{"compound": "Al2(CN2)3", "space_group": "R-3c", "system": "at 300 K", "method": "r2SCAN", "frequency below which heat is carried in 100 nm grains (50%) [cm-1]": 133, "frequency below which heat is carried in 100 nm grains (90%) [cm-1]": 341}
{"compound": "BaCaVO(PO₄)₂", "space_group": "P2₁/c", "system": "absolute temperature 600 K", "method": "r²SCAN+U", "frequency below which heat is carried in 100 nm grains (50%) [cm-1]": 54, "frequency below which heat is carried in 100 nm grains (90%) [cm-1]": 385}
{"compound": "Sn₃IrS₈", "space_group": "C2/m", "system": "absolute temperature 300 K", "method": "r²SCAN+rVV10", "frequency below which heat is carried in 100 nm grains (50%) [cm-1]": 65, "frequency below which heat is carried in 100 nm grains (90%) [cm-1]": 117}
{"compound": "Ba₃Al₂P₄", "space_group": "C2/c", "system": "absolute temperature 300 K", "method": "r²SCAN+rVV10", "frequency below which heat is carried in 100 nm grains (50%) [cm-1]": 41, "frequency below which heat is carried in 100 nm grains (90%) [cm-1]": 187}
{"compound": "CuCoPdO₄", "space_group": "Imma", "system": "absolute temperature 600 K", "method": "r²SCAN+U", "frequency below which heat is carried in 100 nm grains (50%) [cm-1]": 88, "frequency below which heat is carried in 100 nm grains (90%) [cm-1]": 308}
{"compound": "alpha-MnSO₄", "system": "absolute temperature 300 K", "method": "r²SCAN+U", "frequency below which heat is carried in 100 nm grains (50%) [cm-1]": 88, "frequency below which heat is carried in 100 nm grains (90%) [cm-1]": 197}
{"compound": "T′-Nd₂CuO₄", "space_group": "I4/mmm", "system": "absolute temperature 600 K", "method": "r2SCAN", "frequency below which heat is carried in 100 nm grains (50%) [cm-1]": 113, "frequency below which heat is carried in 100 nm grains (90%) [cm-1]": 434}
{"compound": "Cu₃NbSeS₃", "space_group": "R3m", "system": "absolute temperature 600 K", "method": "r2SCAN", "frequency below which heat is carried in 100 nm grains (50%) [cm-1]": 45, "frequency below which heat is carried in 100 nm grains (90%) [cm-1]": 70}
{"compound": "ordered Ba₀.₅Sr₀.₅As", "space_group": "P6̄2m", "system": "absolute temperature 300 K", "method": "r²SCAN+rVV10", "frequency below which heat is carried in 100 nm grains (50%) [cm-1]": 52, "frequency below which heat is carried in 100 nm grains (90%) [cm-1]": 115}
{"compound": "tetragonal YOCl", "space_group": "P4/nmm", "system": "at 300 K", "method": "r2SCAN", "frequency below which heat is carried in 100 nm grains (50%) [cm-1]": 115, "frequency below which heat is carried in 100 nm grains (90%) [cm-1]": 440}
{"compound": "Zn₃P₂S₈", "space_group": "P4̄n2", "system": "absolute temperature 600 K", "method": "r2SCAN", "frequency below which heat is carried in 100 nm grains (50%) [cm-1]": 46, "frequency below which heat is carried in 100 nm grains (90%) [cm-1]": 72}
{"compound": "MgCoF4", "space_group": "I41md", "system": "at 600 K", "method": "r²SCAN+U", "frequency below which heat is carried in 100 nm grains (50%) [cm-1]": 104, "frequency below which heat is carried in 100 nm grains (90%) [cm-1]": 275}